CrSeCl in R3m by r2SCAN → net spin moment 0.00 μ_B/atom
orthorhombic BaNiO2 in Ima2 by r2SCAN+U → net spin moment 0.00 μ_B/atom
Cs2KZn3As3 in P63/mmc by r2SCAN+rVV10 → net spin moment 0.00 μ_B/atom
Pb$_{2}$IrLu$_{5}$ in I4/mcm by r2SCAN (remark: the magnetic order is undecided) → net spin moment 0.00 μ_B/atom
Sr3Ca5Ni in P3m1 by r2SCAN → net spin moment 0.03 μ_B/atom
NiGdAs in P6$_{3}$/mmc by PBE → net spin moment 2.36 μ_B/atom
BAsO$_{3}$ in P1 by r2SCAN → net spin moment 0.00 μ_B/atom
CrLa$_{2}$O$_{2}$I$_{4}$ in P$\bar{1}$ by r2SCAN+U → net spin moment 0.00 μ_B/atom
FeMnBa$_{2}$O$_{5}$ in Aem2 by r2SCAN → net spin moment 0.00 μ_B/atom
caesium tungstate (Cs$_{2}$WO$_{4}$) in Fd$\bar{3}$m by r2SCAN+rVV10 → net spin moment 0.00 μ_B/atom
CdPt$_{2}$Ca in I4/mmm by r2SCAN → net spin moment 0.00 μ_B/atom
lanthanum cobaltate (LaCoO$_{3}$) in Pnma by r2SCAN → net spin moment 0.00 μ_B/atom; vs expt.: LaCoO3 (phase not stated): saturation moment per atom = 0.14 μB (film, 10 K, epitaxially strained on LSAT(111))
Sr2CdZn3 in Imm2 by r2SCAN → net spin moment 0.00 μ_B/atom
BeCr$_{4}$B$_{4}$ in Immm by PBE → net spin moment 0.00 μ_B/atom
Rb$_{2}$CuCl$_{4}$·2H$_{2}$O in P4$_{2}$/mnm by r2SCAN+rVV10 (remark: the magnetic order is undecided) → net spin moment 0.08 μ_B/atom
potassium dicyanamide (KC$_{2}$N$_{3}$) in Imm2 by r2SCAN → net spin moment 0.00 μ_B/atom
magnesium metaborate (MgB$_{2}$O$_{4}$) in C222$_{1}$ by r2SCAN → net spin moment 0.00 μ_B/atom
MnS in P3m1 by r2SCAN → net spin moment 0.00 μ_B/atom
LiNaSiS$_{3}$ in Pna2$_{1}$ by r2SCAN+rVV10 → net spin moment 0.00 μ_B/atom
Ba2SrWO6 in Fm-3m by PBE0 → net spin moment 0.00 μ_B/atom
rock-salt muriate of potash by r2SCAN+rVV10 → net spin moment 0.00 μ_B/atom
RuCu$_{3}$Pb$_{4}$O$_{12}$ in R3 by r2SCAN → net spin moment 0.01 μ_B/atom
ZrCr$_{3}$Cs$_{2}$O$_{12}$ in R32 by r2SCAN → net spin moment 0.00 μ_B/atom
GaSe$_{6}$Cl$_{3}$ in Cm by rev-vdW-DF2 → net spin moment 0.00 μ_B/atom